Simulation summary

With r2SCAN meta-GGA, we obtain for Al4NbPt5 [Pmmm] a reflectance (450 nm) of 48 %, a reflectance (550 nm) of 55 %, a reflectance (633 nm) of 63 % and a reflectance (650 nm) of 63 %. Calculations on CuSn4 [P4/mmm] with r2SCAN meta-GGA yield a reflectance (450 nm) of 85 %, a reflectance (550 nm) of 87 %, a reflectance (633 nm) of 87 % and a reflectance (650 nm) of 87 %. With r2SCAN meta-GGA, we obtain for Fe2La3N3Si2 [I4/mmm] a reflectance (450 nm) of 36 %, a reflectance (550 nm) of 33 %, a reflectance (633 nm) of 33 % and a reflectance (650 nm) of 34 %. With r2SCAN meta-GGA, we obtain for CaMgAu2 [R-3m] a reflectance (450 nm) of 65 %, a reflectance (550 nm) of 70 %, a reflectance (633 nm) of 65 % and a reflectance (650 nm) of 66 %. With r2SCAN meta-GGA, we obtain for Ti2Rh2Sn [P4/mbm] a reflectance (450 nm) of 55 %, a reflectance (550 nm) of 57 %, a reflectance (633 nm) of 59 % and a reflectance (650 nm) of 59 %. With r2SCAN meta-GGA, we obtain for AgHfPd [Cmcm] a reflectance (450 nm) of 44 %, a reflectance (550 nm) of 44 %, a reflectance (633 nm) of 42 % and a reflectance (650 nm) of 41 %. Calculations on Ba2NiRhZn6 [R-3m] with r2SCAN meta-GGA yield a reflectance (450 nm) of 44 %, a reflectance (550 nm) of 46 %, a reflectance (633 nm) of 48 % and a reflectance (650 nm) of 46 %. With r2SCAN meta-GGA, we obtain for AgGa2Sc5 [I4/mcm] a reflectance (450 nm) of 36 %, a reflectance (550 nm) of 43 %, a reflectance (633 nm) of 57 % and a reflectance (650 nm) of 59 %. With r2SCAN+rVV10, we obtain for LaIn2Bi3 [Cmmm] a reflectance (450 nm) of 65 %, a reflectance (550 nm) of 66 %, a reflectance (633 nm) of 70 % and a reflectance (650 nm) of 70 %. With r2SCAN meta-GGA, we obtain for Ir3MgY3Zn2 [Amm2] a reflectance (450 nm) of 57 %, a reflectance (550 nm) of 56 %, a reflectance (633 nm) of 59 % and a reflectance (650 nm) of 60 %. With r2SCAN meta-GGA, we obtain for N4PtTi6 [Cmcm] a reflectance (450 nm) of 50 %, a reflectance (550 nm) of 52 %, a reflectance (633 nm) of 57 % and a reflectance (650 nm) of 58 %. Calculations on Se2SrY [R-3m] with r2SCAN+rVV10 yield a reflectance (450 nm) of 9 %, a reflectance (550 nm) of 5 %, a reflectance (633 nm) of 20 % and a reflectance (650 nm) of 28 %. Calculations on Ac2AgIn3 [Cm] with r2SCAN meta-GGA yield a reflectance (450 nm) of 55 %, a reflectance (550 nm) of 55 %, a reflectance (633 nm) of 53 % and a reflectance (650 nm) of 53 %. Calculations on Rh2SbY5 [I4/mcm] with r2SCAN meta-GGA yield a reflectance (450 nm) of 43 %, a reflectance (550 nm) of 46 %, a reflectance (633 nm) of 49 % and a reflectance (650 nm) of 49 %. Calculations on Co2PtTe4 [Fd-3m] with r2SCAN meta-GGA yield a reflectance (450 nm) of 46 %, a reflectance (550 nm) of 50 %, a reflectance (633 nm) of 50 % and a reflectance (650 nm) of 50 %. With r2SCAN meta-GGA, we obtain for IrLa2Sn4 [Amm2] a reflectance (450 nm) of 46 %, a reflectance (550 nm) of 47 %, a reflectance (633 nm) of 49 % and a reflectance (650 nm) of 49 %. With r2SCAN meta-GGA, we obtain for Ca2InZn6 [P-3m1] a reflectance (450 nm) of 66 %, a reflectance (550 nm) of 73 %, a reflectance (633 nm) of 77 % and a reflectance (650 nm) of 78 %. Calculations on Al2Au2Th [P4/nmm] with r2SCAN meta-GGA yield a reflectance (450 nm) of 52 %, a reflectance (550 nm) of 56 %, a reflectance (633 nm) of 53 % and a reflectance (650 nm) of 52 %. Calculations on As4Ca2Pt3Rh [P-4m2] with r2SCAN meta-GGA yield a reflectance (450 nm) of 35 %, a reflectance (550 nm) of 47 %, a reflectance (633 nm) of 59 % and a reflectance (650 nm) of 62 %. With r2SCAN meta-GGA, we obtain for AlB2Ir5Zr2 [P4/mbm] a reflectance (450 nm) of 46 %, a reflectance (550 nm) of 49 %, a reflectance (633 nm) of 46 % and a reflectance (650 nm) of 48 %. Calculations on NbRh5Y2Zn2 [P4/mbm] with r2SCAN meta-GGA yield a reflectance (450 nm) of 45 %, a reflectance (550 nm) of 54 %, a reflectance (633 nm) of 58 % and a reflectance (650 nm) of 58 %. Calculations on Ga4MgNi [Cmcm] with r2SCAN meta-GGA yield a reflectance (450 nm) of 68 %, a reflectance (550 nm) of 71 %, a reflectance (633 nm) of 70 % and a reflectance (650 nm) of 70 %. With r2SCAN meta-GGA, we obtain for ordered AgTe0.5Se1.5 [Immm] a reflectance (450 nm) of 68 %, a reflectance (550 nm) of 68 %, a reflectance (633 nm) of 66 % and a reflectance (650 nm) of 66 %. Calculations on In2Pd3Sr [P63/mmc] with r2SCAN meta-GGA yield a reflectance (450 nm) of 46 %, a reflectance (550 nm) of 49 %, a reflectance (633 nm) of 58 % and a reflectance (650 nm) of 62 %.